Computed values

r2SCAN+rVV10 gives Bi2SbSe4 in C2/m, monoclinic a color coordinate L* of 76, a CIELAB a* (+ red, − green) of -2, a yellowness (b*) of -4 and a C*ab of 4. DFT-r2SCAN predicts that CaY3Au2 in Pmc21 has a color coordinate L* of 75, a CIELAB a* (+ red, − green) of 1, a yellowness (b*) of 6 and a C*ab of 6. DFT-r2SCAN predicts that PtCuAu2 in P4mm, tetragonal has a color coordinate L* of 83, a CIELAB a* (+ red, − green) of 0.00, a yellowness (b*) of 6 and a C*ab of 6. DFT-r2SCAN predicts that Ba3PdAu3 in Imm2, orthorhombic has a color coordinate L* of 71, a CIELAB a* (+ red, − green) of -3, a yellowness (b*) of 6 and a C*ab of 7. DFT-r2SCAN gives RuPd2Pt2 in R-3m, rhombohedral a color coordinate L* of 90, a CIELAB a* (+ red, − green) of 1, a yellowness (b*) of 2 and a C*ab of 3. DFT-r2SCAN predicts that Ba2PdAu3 in Pmm2, orthorhombic has a color coordinate L* of 69, a CIELAB a* (+ red, − green) of 1, a yellowness (b*) of 2 and a C*ab of 3. DFT-r2SCAN predicts that MgCu2-type CeAl2 has a color coordinate L* of 80, a CIELAB a* (+ red, − green) of -3, a yellowness (b*) of 1 and a C*ab of 3. DFT-r2SCAN gives BaAg5Cd in I-4m2 a color coordinate L* of 89, a CIELAB a* (+ red, − green) of -2, a yellowness (b*) of 11 and a C*ab of 12. DFT-r2SCAN predicts that YbNi2H6 in P6/mmm, hexagonal has a color coordinate L* of 52, a CIELAB a* (+ red, − green) of 4, a yellowness (b*) of -11 and a C*ab of 12. DFT-r2SCAN predicts that NiPdIn2 in Fm-3m, cubic has a color coordinate L* of 76, a CIELAB a* (+ red, − green) of -5, a yellowness (b*) of -4 and a C*ab of 7. DFT-r2SCAN predicts that SrAlSn3 in I4mm, tetragonal has a color coordinate L* of 82, a CIELAB a* (+ red, − green) of 3, a yellowness (b*) of -4 and a C*ab of 5. DFT-r2SCAN predicts that La6Zn5In in Cmmm, orthorhombic has a color coordinate L* of 83, a CIELAB a* (+ red, − green) of -4, a yellowness (b*) of 0.00 and a C*ab of 4. DFT-r2SCAN gives Sc6CuAl5 in Cmmm, orthorhombic a color coordinate L* of 80, a CIELAB a* (+ red, − green) of 0.00, a yellowness (b*) of 5 and a C*ab of 5. DFT-r2SCAN predicts that Ca2InSbN in P4/mmm, tetragonal has a color coordinate L* of 75, a CIELAB a* (+ red, − green) of -2, a yellowness (b*) of -8 and a C*ab of 8. DFT-r2SCAN predicts that Ca2Cu7Ga3 in P2/m, monoclinic has a color coordinate L* of 83, a CIELAB a* (+ red, − green) of 6, a yellowness (b*) of 11 and a C*ab of 12. DFT-r2SCAN gives La2Ir2In in C2/c, monoclinic a color coordinate L* of 75, a CIELAB a* (+ red, − green) of 1, a yellowness (b*) of 1 and a C*ab of 2.